Computed values

| crystal | system | functional | remark | trap energy ET − EV for the +1/0 transition, with respect to the a-InGaZnO4 valence band [eV] |
|---|---|---|---|---|
| defect complex of N_O and H near the interface of amorphous SiO2 on amorphous InGaZnO4 | in the amorphous InGaZnO4, 1.1 Å away from interface 2 | HSE06 | one site in one model; a metastable level; the glass itself may hold the carrier; this method missed its lab check | 0.31 |